| compound | symmetry | theory | tuned amount of Fock exchange in the short range [%] | WF spread Ω for the orbital used to tune the hybrid [Å²] |
|---|---|---|---|---|
| V$_{3}$Mg$_{3}$BaTlO$_{12}$ | C2/c, no. 15 | an optimally tuned hybrid (PBE-based) | 50.0 | 2.51 |
| In$_{2}$MgGeN$_{4}$ | I$\bar{4}$, no. 82 | an optimally tuned hybrid (PBE-based) | 20.3 | 1.64 |
| PbSn5O12 | Cmmm | an optimally tuned hybrid (PBE-based) | 25.3 | 0.88 |
| PtGeIrAsS2 | Pca21 | an optimally tuned hybrid (PBE-based) | 19.1 | 4.58 |
| chalcopyrite AlCuTe$_{2}$ | - | an optimally tuned hybrid (PBE-based) | 25.8 | 5.17 |
| InP | - | an optimally tuned hybrid (PBE-based) | 22.0 | 3.80 |
| Nb$_{3}$Ta$_{2}$Cs$_{5}$O$_{10}$F$_{10}$ | Pc, no. 7 | an optimally tuned hybrid (PBE-based) | 25.0 | 1.08 |
| Ga$_{2}$PbO$_{5}$ | P2$_{1}$/c, no. 14 | an optimally tuned hybrid (PBE-based) | 24.4 | 0.97 |
| orthorhombic GaLaO$_{3}$ | Pnma, no. 62 | an optimally tuned hybrid (PBE-based) | 24.5 | 1.47 |
| kesterite-type ZnCu$_{2}$SiS$_{4}$ | - | an optimally tuned hybrid (PBE-based) | 25.4 | 3.65 |
| Ag2BeGeSe4 | I-4, tetragonal | an optimally tuned hybrid (PBE-based) | 30.8 | 2.42 |
| MgCsP$_{7}$ | P2$_{1}$2$_{1}$2$_{1}$, no. 19 | an optimally tuned hybrid (PBE-based) | 25.6 | 3.75 |
| GeO$_{2}$ | Pbcn, no. 60 | an optimally tuned hybrid (PBE-based) | 27.0 | 0.79 |
| Al$_{2}$InF$_{7}$ | Pmc2$_{1}$, no. 26 | an optimally tuned hybrid (PBE-based) | 45.7 | 4.75 |
| ordered PdI1.5Br0.5 | P-4, #81 | an optimally tuned hybrid (PBE-based) | 35.8 | 2.36 |
| CuAu-ordered In$_{0.5}$Ga$_{0.5}$P | P$\bar{4}$m2, no. 115 | an optimally tuned hybrid (PBE-based) | 21.9 | 3.51 |